Simulation summary

* indium antimonide-IV (Cmcm, no. 63), iron at the indium position (site 2 of 2), 1 in 12: AM05 electronic DOS in a window of about ±0.4 eV centered on the Fermi energy 0.481 states/eV per atom, spin polarization around the Fermi energy -18.95 %, total magnetic moment per cell 2.799 μ_B, largest local magnetic moment (spin contribution) 2.673 μ_B
* Zr2PdCu3In2 (P-4m2), Sn substituting for In, 1 in 8: r²SCAN electronic DOS in a window of about ±0.4 eV centered on the Fermi energy 0.268 states/eV per atom
* Sc5SeS5 (P-1, no. 2): r²SCAN+SOC electronic DOS in a window of about ±0.4 eV centered on the Fermi energy 0.378 states/eV per atom
* Al5Ag (P-3m1, no. 164), nickel at the aluminum position (site 1 of 3), 1 in 20: r²SCAN+rVV10 (remark: doubtful) electronic DOS in a window of about ±0.4 eV centered on the Fermi energy 0.308 states/eV per atom